Calculations on ScAg2LuO4 [P2/m] with r²SCAN yield a high-frequency dielectric constant of 5.13, a lowest optical phonon frequency at Γ of 50 cm-1 and a highest zone-centre vibrational frequency including the LO shift of 661 cm-1.
Calculations on CdPb4Te5 [I4] with r2SCAN+rVV10 yield a ΔE_f of -0.46 eV per atom.